Simulation summary

Formula, Theory, Remark, "Bond strength (BDE, 0 K) [eV]"
removal of one chlorine atom from an isolated SbCl₃(NH₃) molecule to leave SbCl₂(NH₃), B2GP-PLYP-D3(BJ)//ωB97X-D3(BJ), not checked against measurements, 3.42
gas-phase dissociation InMeI → InI + CH3, PBE0-D3(BJ)//ωB97X-D3(BJ), not checked against measurements, 0.69